ωB97X-D3(BJ) predicts that the gas-phase oxidative addition Mo(CH2CHCH2)Cp(CO) + HI → MoH(CH2CHCH2)CpI(CO) (remark: the path may end in a higher isomer of the product) has a 298 K reaction entropy at 1 bar of -158.7 J/(mol K) and a ZPE contribution to the enthalpy of reaction of 16.3 kJ/mol.